Compound, Method, Remark, Result
the reaction SiCl2F2* → SiCl2F* + F* on Si/Ti-terminated C54-TiSi2(131) (axes a < b < c), harmonic transition-state theory on rev-vdW-DF2, this method missed its lab check on barriers; DFT didn't follow the whole path, "log10 k_fwd (s⁻¹) at 200 °C 9.5; log10 k_fwd (s⁻¹) at 300 °C 10.0; log10 k_fwd (s⁻¹) at 400 °C 10.4; log10 of the reverse rate constant in s⁻¹ at 300 °C, per site at unit coverages -8.0; log10 of the reactive sticking probability at 300 °C -1.0"
the reaction CH2OH* → HCHO* + H* on Si-terminated MnP-type RhSi(011) (axes b < a < c), harmonic transition-state theory on r2SCAN+rVV10//rev-vdW-DF2, the same calculation in rev-vdW-DF2 missed its lab check on barriers, "log10 k_fwd (s⁻¹) at 200 °C 5.6; log10 k_fwd (s⁻¹) at 300 °C 6.7; log10 k_fwd (s⁻¹) at 400 °C 7.4; log10 of the reverse rate constant in s⁻¹ at 300 °C, per site at unit coverages 2.2"
dissociation of SiBr3I* into SiBr2I* and Br* on Si-terminated hexagonal MoSi2(10-11), harmonic transition-state theory on rev-vdW-DF2, this method missed its lab check on barriers; the surface itself rearranges, "log10 k_fwd (s⁻¹) at 200 °C 7.8; log10 k_fwd (s⁻¹) at 300 °C 8.7; log10 k_fwd (s⁻¹) at 400 °C 9.3; log10 of the reverse rate constant in s⁻¹ at 300 °C, per site at unit coverages -2.8; log10 of the reactive sticking probability at 300 °C -3.7"
the reaction IrCp(CO)* → Ir(CO)* + (Cp)* on Ir(211), harmonic transition-state theory on RPBE//rev-vdW-DF2, "no saddle, as the path falls straight to the products", "log10 k_fwd (s⁻¹) at 200 °C 9.7; log10 k_fwd (s⁻¹) at 300 °C 10.3; log10 k_fwd (s⁻¹) at 400 °C 10.7; log10 of the reverse rate constant in s⁻¹ at 300 °C, per site at unit coverages 4.5"
elementary step CHCHCHCCH* + O* → CHCCHCHC* + OH* on Ru(10-11), harmonic transition-state theory on rev-vdW-DF2, this method missed its lab check on barriers, "common logarithm of the rate constant of the forward reaction in s⁻¹ per site, at 200 °C and unit coverages 1.6; common logarithm of the rate constant of the forward reaction in s⁻¹ per site, at 300 °C and unit coverages 3.6; common logarithm of the rate constant of the forward reaction in s⁻¹ per site, at 400 °C and unit coverages 5.0; log10 of the reverse rate constant in s⁻¹ at 300 °C, per site at unit coverages 5.1"
the reaction SiCl3CH2CHCH2* → CH2CHCH2* + SiCl3* on Ni-terminated δ-Ni2Si(100) (axes b < a < c), harmonic transition-state theory on r2SCAN+rVV10//rev-vdW-DF2, the same calculation in rev-vdW-DF2 missed its lab check on barriers, "log10 k_fwd (s⁻¹) at 200 °C -4.2; log10 k_fwd (s⁻¹) at 300 °C -1.1; log10 k_fwd (s⁻¹) at 400 °C 1.1; log10 of the reverse rate constant in s⁻¹ at 300 °C, per site at unit coverages -8.3; log10 of the reactive sticking probability at 300 °C -2.8"
the reaction Al(CH3CH(CH2)CH3)* + H* → Al* + CH3CH(CH3)CH3* on Al/Ni-terminated NiAl(110), harmonic transition-state theory on r2SCAN+rVV10//rev-vdW-DF2, the same calculation in rev-vdW-DF2 missed its lab check on barriers, "common logarithm of the rate constant of the forward reaction in s⁻¹ per site, at 200 °C and unit coverages -7.0; common logarithm of the rate constant of the forward reaction in s⁻¹ per site, at 300 °C and unit coverages -3.5; common logarithm of the rate constant of the forward reaction in s⁻¹ per site, at 400 °C and unit coverages -1.0; log10 of the reverse rate constant in s⁻¹ at 300 °C, per site at unit coverages 3.7"
elementary step CCCHCHCCHO* + O* → CCCHCHCCO* + OH* on Mo(111), harmonic transition-state theory on r2SCAN+rVV10//rev-vdW-DF2, the same calculation in rev-vdW-DF2 missed its lab check on barriers, "common logarithm of the rate constant of the forward reaction in s⁻¹ per site, at 200 °C and unit coverages 3.2; common logarithm of the rate constant of the forward reaction in s⁻¹ per site, at 300 °C and unit coverages 5.0; common logarithm of the rate constant of the forward reaction in s⁻¹ per site, at 400 °C and unit coverages 6.3; log10 of the reverse rate constant in s⁻¹ at 300 °C, per site at unit coverages 4.2"